Simulation summary

According to r²SCAN+D3(BJ), LiOH [P4/nmm, tetragonal] has an a-axis length of 3.486 Å. Experimentally, it has a = 3.553, c = 4.348 Å.